DFT results

We ran HSE on monoclinic sodium cuprate(III) [C2/m] and found that its calculated smallest direct gap is 2.86 eV.